Relaxed structures from a DFT study of these cases:
- bulk wurtzite AlN; stress-free
- bulk CsCl-type IrAl; stress-free
- a shorted capacitor of wurtzite AlN (0001) between IrAl(110) electrodes; 8 cation planes thick, CsCl-type IrAl strained to fit the film, abrupt single-domain model

They can include metastable forms, forms that only their symmetry keeps from distorting, and reference structures, such as a clean host or a free molecule. Many lattices were held, and may come from another functional. Learned potentials proposed many of the starting structures, and made any amorphous part.

A periodic stack of film and electrode (110 Al, 30 Ir and 79 N atoms), relaxed in r2SCAN+rVV10 with its third lattice vector free:
219
Lattice="0 5.3705 0 -15.5034 0 0 1.8873 2.3016 30.6944" pbc="T T T"
Al -6.18 0.025 0.003
Al -9.296 0.055 -0.002
Al -4.624 2.67 0.001
Al -1.471 2.656 0.003
Al -10.824 2.792 0.032
Al -13.924 2.684 0.066
Al -15.393 5.341 0.085
N -3.053 5.357 1.831
N -10.818 2.728 1.912
N -7.707 2.708 1.872
N -4.609 2.695 1.893
N -1.512 2.682 1.905
N -12.341 5.407 1.906
N -9.281 5.409 1.897
N -6.175 5.388 1.9
N -13.907 2.704 1.954
N 0.066 5.372 1.96
Al -13.892 0.913 2.522
Al -10.811 0.935 2.505
Al -7.717 0.924 2.473
Al -4.601 0.893 2.451
Al -1.514 0.888 2.472
Al -12.363 3.622 2.508
Al -9.251 3.613 2.472
Al -6.162 3.594 2.471
Al -3.059 3.585 2.473
Al 0.035 3.578 2.518
N -13.904 0.91 4.412
N -10.809 0.923 4.397
N -7.711 0.915 4.373
N -4.601 0.902 4.358
N -1.514 0.901 4.376
N -12.358 3.607 4.402
N -9.257 3.603 4.375
N -6.159 3.592 4.37
N -3.058 3.592 4.372
N 0.038 3.587 4.407
Al -4.608 2.693 4.949
Al -6.157 5.385 4.947
Al -13.907 2.703 4.987
Al -10.806 2.713 4.979
Al -7.709 2.703 4.961
Al -1.514 2.69 4.971
Al -12.355 5.393 4.993
Al -9.257 5.391 4.968
Al -3.059 5.378 4.966
Al 0.039 5.383 4.975
N -6.156 5.386 6.849
N -13.908 2.703 6.882
N -10.808 2.705 6.874
N -7.709 2.702 6.859
N -4.607 2.698 6.851
N -1.508 2.696 6.868
N -12.357 5.389 6.884
N -9.258 5.387 6.866
N -3.056 5.383 6.862
N 0.043 5.386 6.872
Al -7.706 0.911 7.442
Al -4.607 0.909 7.441
Al -6.156 3.596 7.437
Al -3.058 3.592 7.446
Al -13.912 0.911 7.463
Al -10.807 0.914 7.459
Al -1.506 0.909 7.456
Al -12.359 3.598 7.466
Al -9.258 3.598 7.453
Al 0.041 3.596 7.458
N -7.708 0.908 9.338
N -4.606 0.911 9.337
N -9.261 3.593 9.349
N -6.157 3.596 9.336
N -3.054 3.597 9.343
N -13.911 0.909 9.36
N -10.81 0.91 9.356
N -1.503 0.913 9.353
N -12.36 3.595 9.362
N 0.043 3.598 9.356
Al -13.913 2.699 9.946
Al -10.812 2.698 9.944
Al -7.708 2.699 9.919
Al -4.604 2.702 9.919
Al -1.505 2.703 9.941
Al -12.362 5.386 9.947
Al -9.259 5.385 9.929
Al -6.156 5.387 9.918
Al -3.053 5.388 9.925
Al 0.044 5.386 9.951
N -13.915 2.698 11.843
N -10.814 2.693 11.845
N -7.709 2.695 11.814
N -4.604 2.707 11.815
N -1.507 2.708 11.842
N -12.363 5.384 11.847
N -9.257 5.38 11.824
N -6.154 5.389 11.816
N -3.055 5.394 11.819
N 0.042 5.387 11.852
Al -12.37 3.593 12.435
Al -9.257 3.589 12.408
Al -6.159 3.595 12.382
Al -3.059 3.61 12.413
Al 0.046 3.595 12.444
Al -13.91 6.284 12.446
Al -10.806 6.267 12.428
Al -7.709 6.277 12.398
Al -4.601 6.289 12.394
Al -1.512 6.287 12.429
N -12.373 3.592 14.331
N -9.248 3.579 14.3
N -6.165 3.592 14.274
N -3.074 3.628 14.309
N 0.046 3.598 14.345
N -13.909 6.286 14.349
N -10.788 6.255 14.327
N -7.701 6.27 14.301
N -4.602 6.301 14.295
N -1.523 6.296 14.325
Al -6.144 5.383 14.842
Al -10.812 2.692 14.87
Al -7.699 2.683 14.885
Al -4.614 2.721 14.882
Al -1.531 2.724 14.902
Al -12.354 5.383 14.93
Al -9.228 5.355 14.912
Al -3.067 5.409 14.937
Al 0.026 5.4 14.919
Al -13.911 2.699 14.968
N -10.811 2.679 16.736
N -7.653 2.713 16.775
N -4.691 2.734 16.773
N -1.572 2.767 16.78
N -9.182 5.318 16.829
N -12.324 5.399 16.827
N -0.016 5.406 16.807
N -13.913 2.697 16.903
N -3.14 5.448 16.854
Al -6.176 3.826 17.265
Al -4.811 6.284 17.323
Al -9.27 3.474 17.418
Al 0 3.608 17.39
Al -10.723 6.285 17.355
Al -12.307 3.606 17.495
Al -3.131 3.62 17.484
Al -13.927 6.221 17.496
Al -1.542 6.371 17.464
Al -7.854 6.407 17.683
Ir -6.21 5.442 19.471
Ir -9.112 1.902 19.776
Ir -1.133 1.831 19.896
Al -14.106 2.742 19.898
Al -6.27 2.758 19.897
Ir -11.634 3.686 19.931
Al -9.064 4.572 19.93
Ir -14.153 5.444 19.922
Al -3.646 6.318 19.916
Ir -3.65 3.592 19.955
Al -1.203 4.56 19.957
Al -11.641 6.331 19.97
Al -5.093 4.569 21.817
Al -7.631 6.317 21.756
Ir -5.098 1.825 21.925
Al -2.435 2.74 21.939
Al -10.28 2.761 21.893
Ir -7.637 3.656 21.865
Al -12.86 4.557 21.922
Al 0.091 6.346 21.919
Ir -12.84 1.87 22.017
Ir 0.085 3.653 22.001
Ir -10.218 5.457 21.971
Ir -2.501 5.454 22.029
Ir -8.937 1.859 23.918
Ir -6.358 5.41 23.924
Ir -1.182 1.879 24.009
Al -6.365 2.739 23.974
Al 1.383 2.797 24.037
Ir -3.837 3.648 23.96
Ir -11.516 3.664 23.953
Al -8.922 4.507 23.985
Al -1.2 4.587 24.045
Ir 1.383 5.454 23.977
Al -11.528 6.316 24.015
Al -3.816 6.343 24.023
Al -2.507 2.771 25.939
Al -7.677 6.331 25.896
Al -10.28 2.7 26.001
Ir -7.601 3.627 26.021
Al -12.817 4.558 26.041
Ir -10.24 5.326 26.02
Al 0.189 6.388 26.035
Ir -12.802 7.244 25.952
Ir 0.108 3.781 26.056
Al -5.078 4.549 26.148
Ir -2.561 5.465 26.053
Ir -5.098 7.225 26.057
Ir -8.998 7.055 27.831
Ir -1.129 7.381 27.822
Ir -11.723 3.441 28.019
Ir -3.424 3.502 28.035
Ir -6.739 5.603 28
Ir 1.619 5.681 28.034
Al -6.063 2.994 28.228
Al -9.052 4.122 28.188
Al -1.127 4.901 28.22
Al -4.047 6.153 28.23
Al 1.14 3.079 28.305
Al -11.284 6.085 28.301
N -1.168 5.767 30.022
N -5.865 3.201 30.116
N 0.481 3.155 30.143
N -8.923 3.328 30.055
N -4.238 5.923 30.116
N -10.537 5.951 30.137
N -12.002 3.23 30.192
N -2.747 3.192 30.153
N -13.571 5.877 30.203
N -7.366 5.939 30.153
Al -5.82 5.018 30.647
Al -1.148 7.628 30.59
Al -10.45 2.381 30.684
